[DFT (r2SCAN)] O9Ta3Y (P21/m, #11): atomization energy per atom with SOC = 7.32 eV per atom
[DFT (r2SCAN)] LaWN3 (C2/c): atomization energy per atom with SOC = 6.34 eV per atom